Relaxed structures from a DFT study of HCO adsorbed on Si-terminated Mo3Si(110) precovered with 11.1 C per nm²

They can include metastable forms and reference structures, such as a clean host or a free molecule. Learned potentials proposed many of the starting structures, and made any amorphous part.

A slab (C16HMo48OSi24), relaxed in rev-vdW-DF2 with the first 32 atoms held:
90
Lattice="11.9807 0 0 -3.9936 11.2955 0 0 0 22.5" pbc="T T F"
Si 5.99 0 6
Si 9.984 1.412 6
Si 1.997 2.824 6
Si 5.99 4.236 6
Si -1.997 5.648 6
Si 1.997 7.06 6
Si 5.99 8.472 6
Si -1.997 9.884 6
Mo 0.499 0.706 6.865
Mo 3.494 0.706 6.865
Mo -0.499 3.53 6.865
Mo 8.486 3.53 6.865
Mo 4.493 6.354 6.865
Mo 7.488 6.354 6.865
Mo 0.499 9.178 6.865
Mo 3.494 9.178 6.865
Mo 7.987 0.706 7.729
Mo 5.99 2.118 7.729
Mo 3.994 3.53 7.729
Mo 1.997 4.942 7.729
Mo 0 6.354 7.729
Mo -1.997 7.766 7.729
Mo 7.987 9.178 7.729
Mo 5.99 10.589 7.729
Mo 1.498 2.118 8.594
Mo 10.483 2.118 8.594
Mo 6.489 4.942 8.594
Mo 9.485 4.942 8.594
Mo 2.496 7.766 8.594
Mo 5.491 7.766 8.594
Mo -1.498 10.589 8.594
Mo 1.498 10.589 8.594
Si 0.065 8.422 9.298
Si 0.015 4.239 9.384
Si 3.993 5.642 9.431
Si 3.946 9.904 9.382
Si 7.961 11.288 9.408
Si 4.014 1.372 9.535
Si 7.963 2.875 9.5
Si 8.007 7.113 9.5
Mo 9.373 0.676 10.325
Mo 1.469 6.183 10.321
Mo 6.549 0.88 10.398
Mo 2.533 3.497 10.353
Mo 5.492 3.535 10.409
Mo 6.389 9.286 10.39
Mo -1.491 6.575 10.503
Mo -2.631 9.244 10.457
Mo 10.122 3.409 10.977
Mo 5.9 6.439 11.05
Mo 0.182 10.317 10.987
Mo 0.098 2.014 11.087
Mo 3.644 7.872 11.139
Mo 2.071 0.531 11.208
Mo 8.088 5.037 11.19
C -0.739 8.393 11.164
C 2.344 9.473 11.831
C -1.762 5.159 12.006
Mo 0.347 4.826 12.114
Mo 3.466 4.849 12.141
Mo 4.105 10.542 12.107
C 10.145 1.566 12.184
Mo 4.641 1.841 12.222
Mo 8.088 7.795 12.246
Mo 7.25 10.831 12.194
Mo 0.968 7.999 12.33
C 2.542 6.679 12.399
Mo 8.1 2.343 12.481
C -2.837 10.012 12.522
C 6.623 0.953 12.579
C 5.085 3.838 12.748
Si 1.93 2.68 12.851
Si 5.656 8.587 12.854
Si 1.574 10.722 13.016
C 2.904 1.174 13.237
C 6.346 6.928 13.193
C 8.014 4.271 13.341
Si 6.367 5.06 13.262
Mo -1.514 8.015 13.328
C 0.041 9.734 13.3
Si 9.193 5.728 13.426
C 1.913 4.31 13.6
C 5.676 10.318 13.584
Si -1.478 10.729 13.637
C -0.026 6.639 13.674
Si 9.477 0.807 13.922
Si 1.657 6.023 14.124
C -2.074 8.92 15.109
O -2.031 10.242 15.232
H -2.451 8.434 16.027

A slab (C16HMo48OSi24), relaxed in rev-vdW-DF2 with the first 32 atoms held:
90
Lattice="11.9807 0 0 -3.9936 11.2955 0 0 0 22.5" pbc="T T F"
Si 5.99 0 6
Si 9.984 1.412 6
Si 1.997 2.824 6
Si 5.99 4.236 6
Si -1.997 5.648 6
Si 1.997 7.06 6
Si 5.99 8.472 6
Si -1.997 9.884 6
Mo 0.499 0.706 6.865
Mo 3.494 0.706 6.865
Mo -0.499 3.53 6.865
Mo 8.486 3.53 6.865
Mo 4.493 6.354 6.865
Mo 7.488 6.354 6.865
Mo 0.499 9.178 6.865
Mo 3.494 9.178 6.865
Mo 7.987 0.706 7.729
Mo 5.99 2.118 7.729
Mo 3.994 3.53 7.729
Mo 1.997 4.942 7.729
Mo 0 6.354 7.729
Mo -1.997 7.766 7.729
Mo 7.987 9.178 7.729
Mo 5.99 10.589 7.729
Mo 1.498 2.118 8.594
Mo 10.483 2.118 8.594
Mo 6.489 4.942 8.594
Mo 9.485 4.942 8.594
Mo 2.496 7.766 8.594
Mo 5.491 7.766 8.594
Mo -1.498 10.589 8.594
Mo 1.498 10.589 8.594
Si -0.004 8.511 9.275
Si 8.01 2.851 9.448
Si 3.974 5.659 9.42
Si 8.015 7.127 9.412
Si 3.982 9.867 9.396
Si -3.973 11.281 9.436
Si 3.968 1.365 9.486
Si -0.062 4.247 9.537
Mo 6.532 0.799 10.206
Mo 2.512 3.536 10.341
Mo 5.436 3.5 10.325
Mo 9.453 0.733 10.366
Mo 1.408 6.282 10.425
Mo -1.47 6.463 10.442
Mo 6.479 9.262 10.386
Mo -2.587 9.15 10.521
Mo 7.968 5.001 10.946
Mo 5.866 6.451 11.006
Mo 0.088 2.06 11.123
C -0.084 8.006 11.136
Mo 2.107 0.539 11.191
Mo 3.713 7.862 11.17
Mo 0.382 10.264 11.163
Mo 9.938 3.425 11.282
Mo 4.267 10.445 11.951
C 6 0.362 12.105
Mo 4.492 1.857 12.089
Mo 8.138 7.491 12.15
Mo 3.585 4.764 12.165
Mo 7.414 10.747 12.172
C 10.401 1.472 12.332
Mo 7.241 2.316 12.288
Mo 0.377 4.858 12.327
C 2.63 6.487 12.326
C -2.57 10.13 12.453
C 5.457 3.586 12.697
Mo 1.323 7.939 12.668
C 2.998 9.112 12.721
Si 1.873 2.714 12.883
C 8.304 4.087 12.909
Mo -1.258 8.242 12.899
Si 5.895 8.583 12.917
Si 6.604 5.008 13.089
Si 9.778 5.273 13.068
C 6.278 6.826 13.175
C 2.905 1.301 13.307
C -0.102 6.505 13.471
C 0.337 9.777 13.495
C 5.83 10.321 13.538
Si -1.153 10.822 13.472
C 9.305 6.944 13.601
Si 2.037 10.529 13.554
Si 9.355 0.783 13.721
C 2.01 4.345 13.66
C 7.564 1.336 14.312
Si 1.567 5.973 14.4
O 6.789 0.188 14.723
H 7.564 2.04 15.156

A slab (C16HMo48OSi24), relaxed in rev-vdW-DF2 with the first 32 atoms held:
90
Lattice="11.9807 0 0 -3.9936 11.2955 0 0 0 22.5" pbc="T T F"
Si 5.99 0 6
Si 9.984 1.412 6
Si 1.997 2.824 6
Si 5.99 4.236 6
Si -1.997 5.648 6
Si 1.997 7.06 6
Si 5.99 8.472 6
Si -1.997 9.884 6
Mo 0.499 0.706 6.865
Mo 3.494 0.706 6.865
Mo -0.499 3.53 6.865
Mo 8.486 3.53 6.865
Mo 4.493 6.354 6.865
Mo 7.488 6.354 6.865
Mo 0.499 9.178 6.865
Mo 3.494 9.178 6.865
Mo 7.987 0.706 7.729
Mo 5.99 2.118 7.729
Mo 3.994 3.53 7.729
Mo 1.997 4.942 7.729
Mo 0 6.354 7.729
Mo -1.997 7.766 7.729
Mo 7.987 9.178 7.729
Mo 5.99 10.589 7.729
Mo 1.498 2.118 8.594
Mo 10.483 2.118 8.594
Mo 6.489 4.942 8.594
Mo 9.485 4.942 8.594
Mo 2.496 7.766 8.594
Mo 5.491 7.766 8.594
Mo -1.498 10.589 8.594
Mo 1.498 10.589 8.594
Si -0.033 4.233 9.42
Si 0.066 8.415 9.392
Si 3.969 9.848 9.414
Si 7.978 11.284 9.407
Si 3.966 1.368 9.475
Si 7.979 2.918 9.477
Si 4.025 5.648 9.45
Si 8.024 7.104 9.504
Mo 6.504 0.851 10.187
Mo 9.376 0.75 10.328
Mo 2.579 3.456 10.338
Mo 1.539 6.136 10.296
Mo 5.455 3.525 10.359
Mo 6.455 9.309 10.369
Mo -1.475 6.477 10.548
Mo -2.522 9.173 10.472
Mo 0.046 2.049 11.084
Mo 10.014 3.466 11.113
Mo 5.906 6.554 11.051
Mo 0.272 10.339 11.094
Mo 2.006 0.485 11.2
Mo 7.967 5.019 11.211
Mo 3.669 7.838 11.214
C -0.697 8.297 11.333
Mo 4.054 10.544 11.935
Mo 0.456 4.714 12.03
C 6.051 0.392 12.113
Mo 4.38 1.712 12.095
Mo 3.609 4.781 12.227
Mo 7.27 10.852 12.165
C 10.211 1.611 12.26
C -1.658 5.173 12.316
C 2.449 6.483 12.308
Mo 7.201 2.402 12.382
Mo 8.192 7.789 12.4
Mo 1.165 8.07 12.417
C 5.335 3.402 12.506
C -2.822 10.062 12.482
C 2.916 9.09 12.762
Si 1.89 2.668 12.914
Si 5.76 8.77 12.87
Mo -0.988 6.963 13.18
C 6.323 7.109 13.219
C 2.78 1.133 13.282
C 7.565 4.305 13.323
Si 5.978 5.282 13.296
C 0.3 9.777 13.445
Si -1.308 10.615 13.419
C 5.651 10.466 13.521
Si 8.93 5.468 13.573
Si 1.96 10.553 13.587
Si 9.205 0.911 13.69
C 2.014 4.319 13.661
Si 1.439 6.02 14.022
C 9.236 7.269 13.999
C 7.401 1.426 14.384
O 6.68 0.249 14.759
H 7.432 2.082 15.263

A slab (C16HMo48OSi24), relaxed in rev-vdW-DF2 with the first 32 atoms held:
90
Lattice="11.9807 0 0 -3.9936 11.2955 0 0 0 22.5" pbc="T T F"
Si 5.99 0 6
Si 9.984 1.412 6
Si 1.997 2.824 6
Si 5.99 4.236 6
Si -1.997 5.648 6
Si 1.997 7.06 6
Si 5.99 8.472 6
Si -1.997 9.884 6
Mo 0.499 0.706 6.865
Mo 3.494 0.706 6.865
Mo -0.499 3.53 6.865
Mo 8.486 3.53 6.865
Mo 4.493 6.354 6.865
Mo 7.488 6.354 6.865
Mo 0.499 9.178 6.865
Mo 3.494 9.178 6.865
Mo 7.987 0.706 7.729
Mo 5.99 2.118 7.729
Mo 3.994 3.53 7.729
Mo 1.997 4.942 7.729
Mo 0 6.354 7.729
Mo -1.997 7.766 7.729
Mo 7.987 9.178 7.729
Mo 5.99 10.589 7.729
Mo 1.498 2.118 8.594
Mo 10.483 2.118 8.594
Mo 6.489 4.942 8.594
Mo 9.485 4.942 8.594
Mo 2.496 7.766 8.594
Mo 5.491 7.766 8.594
Mo -1.498 10.589 8.594
Mo 1.498 10.589 8.594
Si 0.087 8.43 9.339
Si -0.045 4.254 9.406
Si 4.004 5.638 9.418
Si 3.929 9.913 9.412
Si 7.991 11.25 9.362
Si 4.01 1.422 9.491
Si 8.004 2.846 9.491
Si 7.974 7.129 9.458
Mo 9.415 0.702 10.287
Mo 1.493 6.174 10.336
Mo 6.555 0.84 10.408
Mo 2.5 3.511 10.38
Mo 5.475 3.482 10.386
Mo -2.596 9.216 10.443
Mo 6.401 9.27 10.376
Mo -1.446 6.549 10.47
Mo 0.085 10.468 10.927
Mo 0.03 1.943 11.034
Mo 8.035 4.989 10.99
Mo 3.775 7.871 11.128
Mo 2.055 0.607 11.178
Mo 5.893 6.321 11.153
C -0.703 8.438 11.171
Mo 10.24 3.615 11.298
C 10.105 1.433 12.143
Mo 4.557 1.894 12.131
Mo 8.202 7.668 12.085
Mo 4.277 10.559 12.134
Mo 7.347 10.787 12.145
Mo 3.48 4.883 12.157
Mo 1.124 8.163 12.226
C 2.487 6.642 12.329
C 2.768 9.283 12.286
Mo 8.15 2.243 12.388
C 5.389 4.28 12.449
C 0.052 3.371 12.478
Mo 0.364 5.365 12.52
C -2.754 9.975 12.502
C 6.58 0.989 12.605
Si 1.688 10.709 12.822
Si 9.666 5.696 12.91
Si 5.86 8.574 12.879
Si 1.839 2.859 13.036
C 8.436 4.249 13.01
C 2.756 1.288 13.205
C 6.585 6.952 13.246
Mo -1.317 7.973 13.211
C 0.112 9.899 13.188
Si 6.768 5.116 13.354
C 5.833 10.292 13.591
Si -1.427 10.8 13.583
C 2.125 4.492 13.773
C 0.367 7.041 13.872
Si 9.599 0.794 13.982
Si 2.056 6.263 14.272
C -1.915 8.881 15.03
O -1.936 10.184 15.179
H -2.197 8.362 15.966

A slab (C16HMo48OSi24), relaxed in rev-vdW-DF2 with the first 32 atoms held:
90
Lattice="11.9807 0 0 -3.9936 11.2955 0 0 0 22.5" pbc="T T F"
Si 5.99 0 6
Si 9.984 1.412 6
Si 1.997 2.824 6
Si 5.99 4.236 6
Si -1.997 5.648 6
Si 1.997 7.06 6
Si 5.99 8.472 6
Si -1.997 9.884 6
Mo 0.499 0.706 6.865
Mo 3.494 0.706 6.865
Mo -0.499 3.53 6.865
Mo 8.486 3.53 6.865
Mo 4.493 6.354 6.865
Mo 7.488 6.354 6.865
Mo 0.499 9.178 6.865
Mo 3.494 9.178 6.865
Mo 7.987 0.706 7.729
Mo 5.99 2.118 7.729
Mo 3.994 3.53 7.729
Mo 1.997 4.942 7.729
Mo 0 6.354 7.729
Mo -1.997 7.766 7.729
Mo 7.987 9.178 7.729
Mo 5.99 10.589 7.729
Mo 1.498 2.118 8.594
Mo 10.483 2.118 8.594
Mo 6.489 4.942 8.594
Mo 9.485 4.942 8.594
Mo 2.496 7.766 8.594
Mo 5.491 7.766 8.594
Mo -1.498 10.589 8.594
Mo 1.498 10.589 8.594
Si 0.079 8.449 9.346
Si -0.038 4.228 9.406
Si 3.995 5.643 9.405
Si 3.964 9.848 9.394
Si -3.984 11.277 9.419
Si 3.976 1.374 9.459
Si 7.972 2.899 9.492
Si 8.046 7.085 9.489
Mo 6.512 0.844 10.214
Mo 9.392 0.692 10.335
Mo 1.497 6.167 10.28
Mo 2.538 3.505 10.352
Mo 5.426 3.54 10.359
Mo 6.459 9.261 10.362
Mo -2.582 9.183 10.532
Mo -1.425 6.532 10.595
Mo 5.83 6.47 10.999
Mo 0.102 2.037 11.085
Mo 10.053 3.357 11.086
Mo 0.334 10.369 11.148
Mo 2.108 0.555 11.232
Mo 8.03 4.984 11.203
Mo 3.596 7.829 11.183
C -0.61 8.381 11.215
Mo 4.074 10.456 11.919
Mo 0.439 4.765 12.037
C 6.016 0.413 12.136
Mo 4.434 1.844 12.059
C -1.673 5.11 12.148
Mo 3.523 4.822 12.196
Mo 7.989 7.54 12.198
Mo 7.321 10.797 12.163
C 10.284 1.534 12.251
C 2.363 6.494 12.262
Mo 7.134 2.393 12.419
C -2.628 10.263 12.432
Mo 0.984 7.962 12.56
C 2.765 9.049 12.637
C 5.322 3.55 12.659
Si 5.738 8.677 12.848
Si 1.852 2.734 12.907
Mo -1.636 8.551 13.089
Si 6.206 5.141 13.204
C 6.098 6.964 13.215
C 7.801 4.259 13.334
C 2.887 1.351 13.359
C 0.281 9.822 13.473
C 5.669 10.393 13.476
Si 9.232 0.85 13.641
Si 9.184 5.419 13.559
Si 1.977 10.532 13.559
Si -1.203 10.91 13.625
C 1.934 4.346 13.678
C 9.163 7.215 13.846
Si 1.657 6.078 14.091
C 7.447 1.362 14.38
O 6.728 0.172 14.752
H 7.52 1.987 15.28

A slab (C15Mo48Si24), relaxed in rev-vdW-DF2 with the first 32 atoms held:
87
Lattice="11.9807 0 0 -3.9936 11.2955 0 0 0 22.5" pbc="T T F"
Si 5.99 0 6
Si 9.984 1.412 6
Si 1.997 2.824 6
Si 5.99 4.236 6
Si -1.997 5.648 6
Si 1.997 7.06 6
Si 5.99 8.472 6
Si -1.997 9.884 6
Mo 0.499 0.706 6.865
Mo 3.494 0.706 6.865
Mo -0.499 3.53 6.865
Mo 8.486 3.53 6.865
Mo 4.493 6.354 6.865
Mo 7.488 6.354 6.865
Mo 0.499 9.178 6.865
Mo 3.494 9.178 6.865
Mo 7.987 0.706 7.729
Mo 5.99 2.118 7.729
Mo 3.994 3.53 7.729
Mo 1.997 4.942 7.729
Mo 0 6.354 7.729
Mo -1.997 7.766 7.729
Mo 7.987 9.178 7.729
Mo 5.99 10.589 7.729
Mo 1.498 2.118 8.594
Mo 10.483 2.118 8.594
Mo 6.489 4.942 8.594
Mo 9.485 4.942 8.594
Mo 2.496 7.766 8.594
Mo 5.491 7.766 8.594
Mo -1.498 10.589 8.594
Mo 1.498 10.589 8.594
Si -0.035 4.232 9.396
Si 4.002 5.642 9.388
Si 0.081 8.446 9.353
Si 3.955 9.88 9.44
Si 7.986 11.287 9.407
Si 3.979 1.371 9.486
Si 7.97 2.883 9.53
Si 8.034 7.083 9.476
Mo 6.473 0.833 10.246
Mo 2.577 3.524 10.338
Mo 1.497 6.155 10.262
Mo 9.365 0.725 10.373
Mo 5.433 3.54 10.362
Mo 6.441 9.282 10.358
Mo -2.621 9.2 10.504
Mo -1.452 6.524 10.58
Mo 0.181 2.068 11.04
Mo 5.813 6.479 10.99
Mo 10.078 3.394 11.063
Mo 3.57 7.833 11.149
Mo 8.011 4.999 11.2
C -0.691 8.368 11.195
Mo 0.358 10.323 11.213
Mo 2.132 0.543 11.259
Mo 0.454 4.773 12.032
Mo 3.914 10.506 12.036
C 10.468 1.531 12.117
Mo 4.475 1.826 12.097
Mo 3.529 4.829 12.197
C -1.681 5.111 12.173
Mo 7.939 7.542 12.19
Mo 7.274 10.821 12.193
C 6.047 0.471 12.299
C 2.34 6.486 12.259
Mo 7.19 2.48 12.383
C -2.699 10.286 12.4
Mo 0.882 7.9 12.523
C 2.573 9.03 12.45
C 5.334 3.563 12.616
Si 5.679 8.736 12.822
Si 1.908 2.735 12.896
Mo -1.745 8.593 13.071
Si 6.148 5.198 13.21
C 6.064 7.026 13.207
C 2.891 1.294 13.327
C 7.749 4.318 13.336
C 0.137 9.743 13.396
C 5.595 10.486 13.445
Si 9.237 1.044 13.451
Si 9.158 5.444 13.564
C 1.962 4.337 13.687
Si 1.873 10.371 13.675
Si -1.316 10.882 13.76
C 9.098 7.235 13.853
Si 1.629 6.062 14.086
